{"formula": "Ru2Al3", "sg": "#139", "case": "solute K atoms, chemical-potential range limited by precipitation of the pure elements or by vacancies forming spontaneously, without other compounds as competing phases", "xc": "optB86b-vdW on r2SCAN geometries", "remark": "the same calculation in r2SCAN missed its lab check; may not be converged with the cell's size; this route is in doubt", "activation energy for Ru-vacancy-mediated diffusion at equilibrium under Ru-rich conditions, referenced to the most stable site [eV]": 5.68, "activation energy for Ru-vacancy-mediated diffusion at equilibrium under Al-rich conditions, referenced to the most stable site [eV]": 2.85}